DFT results

compound & space group & functional & lowest optical phonon at the zone centre (negative if imaginary) [cm⁻¹] \\
\hline
Mn2As3P5 & P1 & PET-OMat-S (machine-learned potential) & 117.4 \\
ScCu5 & F-43m & LDA & 96.43 \\
LuCuGe & P6$_{3}$/mmc & HSE06 & -75.66 \\
Cd$_{2}$Ge$_{2}$P$_{3}$Sb & C2 & PET-OMat-S (machine-learned potential) & 55.49 \\